Computed values

Al3Ga6In2P12Sb (C2, No. 5)
functional: r2SCAN
remark: doubtful: the cell and its end members may not have kept one structure
energy relative to the composition-weighted average of InGa2AlP4 and SbGa2AlP4 in their Amm2 forms: 14.19 meV per atom